Computed values

Measurements on unstrained CdS (greenockite, P63mc) find a band gap of 2.4 eV. At the GW (G0W0@PBEsol) level, greenockite (cadmium(II) sulfide) (-2.4% [11-20] uniaxial strain) shows a calculated minimum direct energy gap of 1.910 eV.
At the r²SCAN+rVV10 level, PbCdS2 in Cm (remark: doubtful: the gap is so narrow that the bands may be crossed or inverted) shows a calculated minimum direct energy gap of 1.631 eV.
According to B3PW91, PbSnP2 in P3m1 has a calculated minimum direct energy gap of 1.751 eV.
At the PBE0@PBE level, SiGeO4 in P1 (at 4 GPa) shows a calculated minimum direct energy gap of 7.032 eV.
At the LDA level, Sr2BiTaO6 in Pmm2 (at 4 GPa) shows a calculated minimum direct energy gap of 2.180 eV.
At the HSE06@PBE level, LiBGeO4 in I-4 (+2.4% biaxial strain in the (001) plane) shows a calculated minimum direct energy gap of 6.751 eV.
At the HSEsol level, Cl2Li5N in R-3m, No. 166 (at a pressure of 12 GPa) shows a calculated minimum direct energy gap of 3.759 eV.
According to PBE, TiS2 in P63mc (on the lattice of SnS2) has a calculated minimum direct energy gap of 0.350 eV.
According to PBEsol, Ge6O8Si in P6_3mc, No. 186 has a calculated minimum direct energy gap of 2.602 eV.
According to RPBE, anhydrous sodium sulfate-V (+3% equibiaxial strain in (001)) has a calculated minimum direct energy gap of 5.208 eV.
According to LDA, ClCsFRb in P4mm, No. 99 has a calculated minimum direct energy gap of 4.488 eV.
At the RPBE level, a 2D sheet of Bi4Se3Te3 (biaxially strained in plane by +0.75%) shows a calculated minimum direct energy gap of 1.199 eV.